At the HSE06-D3(BJ)//r²SCAN+rVV10 level, the reaction O-ZnCl* + H2O → O-Zn(OH)* + HCl (co-reactant's ligand exchange; following O-H* + ZnCl2 → O-ZnCl* + HCl; the grafted Zn is bonded to one O and one OH of the surface) on α-cristobalite SiO2(101) slab with 4.9 single Si–OH groups per square nanometer of surface (1.63 nm² cell) shows a calculated pre-reaction bandgap of the thin slab with surface states included of 6.91 eV, a highest occupied level of the slab relative to the vacuum level before the reaction of -8.77 eV, a pre-reaction slab LUMO (vs. vacuum) of -1.86 eV, a calculated thin-slab band gap with surface states for the activated complex of 5.98 eV, a calculated thin-slab band gap with surface states for the product surface after any gaseous product has desorbed of 6.75 eV and an energy of the slab's highest occupied state with respect to vacuum after reaction and desorption of any gaseous byproduct of -8.39 eV.
At the HSE06-D3(BJ)//r²SCAN+rVV10 level, the etch step (*N)SiF3 + HF(g) → *NH + SiF4(g) (HF breaking the last Si-N back bond; once the site has reacted with 2 HF) on amorphous Si3N4 functionalized with NH2 (4.3/nm²) and NH (4.3/nm²) (at the Si that starts bonded to F at 1.58, F at 1.58, F at 1.58 and N at 1.67 Å, whose 1.67 Å bond breaks, 1.16 nm² cell) (remark: one patch of a glass that a learned potential made; one site of one small amorphous model; the surface is metastable, as it has a lower form) shows a calculated pre-reaction bandgap of the thin slab with surface states of 4.66 eV, a highest occupied level of the slab relative to the vacuum level before reaction of -5.77 eV and an E_LUMO (slab, before reaction, vs. vacuum) of -1.10 eV.